Within HSE06, Ge_Si at the WSi2(110)/Si(111) interface (1.95×10¹⁴ cm⁻²) (remark: an idealized interface; the same calculation in r2SCAN failed its lab check) is found to have an electron barrier of 0.43 eV and a hole barrier of 0.73 eV.
P4/mmm TiAl(110) on P-4m2 HgCdTe2(001) [zincblende (100)] was studied in r2SCAN+rVV10 with HSE06 band edges (remark: this method failed a lab check: a barrier's change between two metals on one substrate), where its electron barrier equals -0.27 eV and its hole barrier equals 0.70 eV.
monolayer GeS on Pt(110) was studied in r2SCAN+rVV10 with HSE06 band edges (remark: the sheet didn't stay whole; this method failed a lab check: a barrier's change between two contacts, against spectra), where its electron barrier equals 1.001 eV and its hole barrier equals 1.399 eV.
trigonal PtSe2 (0001) on a chalcopyrite AgGaTe2 (101) substrate was studied in r2SCAN+rVV10 with HSE06 band edges (remark: this method failed a lab check: a barrier's change between two metals on one substrate), where its electron barrier equals 0.82 eV and its hole barrier equals 0.23 eV.
a Be0.8Al0.2O1.1 gate dielectric on 4H-SiC was studied in r2SCAN with hybrid band edges (remark: a learned potential made the glass; this method failed a lab check: barrier for electrons), where its electron barrier equals 1.802 eV.
Within r2SCAN+rVV10 with HSE06 band edges, Pm-3m YZn(110) on C2/m Y2Si2O7(110) (remark: this method failed a lab check: a barrier's change between two metals on one substrate) is found to have an electron barrier of 1.45 eV and a hole barrier of 5.17 eV.
SiGe (100) with a La4Rh3 overlayer was studied in r2SCAN with HSE06 band edges (remark: this method failed its lab check), where its electron barrier equals 0.33 eV and its hole barrier equals 0.71 eV.
SiGe (110) with a MgEr overlayer was studied in r2SCAN with HSE06 band edges (remark: this method failed its lab check; 4f levels left out), where its electron barrier equals 0.47 eV and its hole barrier equals 0.56 eV.
cubic YPt3 (111) on an orthorhombic ScAlN2 (100) [wurtzite (11-20)] substrate was studied in r2SCAN+rVV10 with HSE06 band edges (remark: this method failed a lab check: a barrier's change between two metals on one substrate), where its electron barrier equals 2.05 eV and its hole barrier equals 2.16 eV.
cubic SrPd2 (100) on a monoclinic InGa3N4 (010) [wurtzite (11-20)] substrate was studied in r2SCAN+rVV10 with HSE06 band edges (remark: this method failed a lab check: a barrier's change between two metals on one substrate), where its electron barrier equals 0.72 eV and its hole barrier equals 1.47 eV.
Fm-3m CoSi2(111) on Immm Na2PtO2(010) was studied in r2SCAN+rVV10 with HSE06 band edges (remark: this method failed a lab check: a barrier's change between two metals on one substrate), where its electron barrier equals 1.45 eV and its hole barrier equals 1.74 eV.
Within r2SCAN with HSE06 band edges, ScPt3 on Ge(110) (remark: this method failed its lab check) is found to have an electron barrier of 0.57 eV and a hole barrier of 0.08 eV.
the Ag (001)/MgTiO3 (0001) interface was studied in r2SCAN+rVV10 with HSE06 band edges, where its electron barrier equals 2.09 eV.
Within r2SCAN with HSE06 band edges, GaN (000-1) with an Er5Si3 overlayer (remark: this method failed its lab check; 4f levels left out) is found to have an electron barrier of 0.55 eV and a hole barrier of 2.60 eV.
InAlP2 (001) with a V3Si overlayer was studied in r2SCAN with HSE06 band edges (remark: this method failed a lab check: a barrier's change between two contacts on one III–V crystal; this method failed a lab check: a barrier's change between two nitrides or other such compounds on Si or Ge), where its electron barrier equals 0.98 eV and its hole barrier equals 1.25 eV.
Within r2SCAN with HSE06 band edges, Ru on CdSe(10-10) (remark: this method failed a lab check: a barrier's change between two contacts on one III–V crystal; this method failed a lab check: a barrier's change between two nitrides or other such compounds on Si or Ge) is found to have an electron barrier of -0.27 eV and a hole barrier of 1.69 eV.
V2C on 4H-SiC(000-1) was studied in r2SCAN with HSE06 band edges (remark: this method failed its lab check), where its electron barrier equals 1.51 eV and its hole barrier equals 1.63 eV.
Within r2SCAN+rVV10 with HSE06 band edges, fcc Cu (111) on a hexagonal BN (0001) substrate (remark: this method failed a lab check: a barrier's change between two metals on one substrate) is found to have an electron barrier of 2.63 eV and a hole barrier of 2.89 eV.
Cd on ZnTe(001) was studied in r2SCAN with HSE06 band edges (remark: this method failed a lab check: a barrier's change between two contacts on one III–V crystal; this method failed a lab check: a barrier's change between two nitrides or other such compounds on Si or Ge), where its electron barrier equals 1.15 eV and its hole barrier equals 0.81 eV.
amorphous Er2Hf2O7 on GaN was studied in r2SCAN with hybrid band edges (remark: a learned potential made the glass; this method failed a lab check: barrier for electrons; 4f levels left out), where its electron barrier equals 1.715 eV.
Within r2SCAN with HSE06 band edges, ZnO (000-1) with a Ni3Ge overlayer (remark: this method failed its lab check) is found to have an electron barrier of -0.08 eV and a hole barrier of 2.58 eV.
Ga2AsSb (110) with a Sc overlayer was studied in r2SCAN with HSE06 band edges (remark: this method failed a lab check: a barrier's change between two contacts on one III–V crystal; this method failed a lab check: a barrier's change between two nitrides or other such compounds on Si or Ge), where its electron barrier equals -0.10 eV and its hole barrier equals 0.51 eV.
Within r2SCAN with HSE06 band edges, Si (111) with a PdSi overlayer, with P segregated at the interface (remark: this method failed its lab check) is found to have an electron barrier of 0.78 eV and a hole barrier of 0.34 eV.
Within r2SCAN+rVV10 with HSE06 band edges, the Cu3Au (111)/HfSiO4 (101) interface is found to have an electron barrier of 3.98 eV.
an Al2Sn2O7 gate dielectric on 3C-SiC was studied in r2SCAN with hybrid band edges (remark: a learned potential made the glass; this method failed its lab check), where its electron barrier equals -0.317 eV and its hole barrier equals 2.433 eV.
Within r2SCAN+rVV10 with HSE06 band edges, Sb(0001) on La2SiO5(−101) (X1 oxyorthosilicate structure) is found to have an electron barrier of 3.65 eV.
Within r2SCAN with HSE06 band edges, Fe on 3C-SiC(110) (remark: this method failed its lab check) is found to have an electron barrier of 0.47 eV and a hole barrier of 1.75 eV.
α-Pt2Si (100) on a tetragonal Sr2TiO4 (001) substrate was studied in r2SCAN+rVV10 with HSE06 band edges (remark: this method failed a lab check: a barrier's change between two metals on one substrate), where its electron barrier equals 0.91 eV and its hole barrier equals 2.63 eV.
Within r2SCAN with HSE06 band edges, c-BN (110) with a RuAl overlayer (remark: this method failed its lab check) is found to have an electron barrier of 3.15 eV and a hole barrier of 2.64 eV.
Within r2SCAN+rVV10 with HSE06 band edges, hexagonal Ti5Si3 (0001) on a cubic Cs2SnCl6 (111) substrate (remark: this method failed a lab check: a barrier's change between two metals on one substrate) is found to have an electron barrier of 0.34 eV and a hole barrier of 3.58 eV.
GaN (10-10) with a Zn overlayer was studied in r2SCAN with HSE06 band edges (remark: this method failed its lab check), where its electron barrier equals 1.09 eV and its hole barrier equals 2.06 eV.
Within r2SCAN with HSE06 band edges, c-BN (001) with an YC2 overlayer (remark: this method failed its lab check) is found to have an electron barrier of 2.96 eV and a hole barrier of 2.82 eV.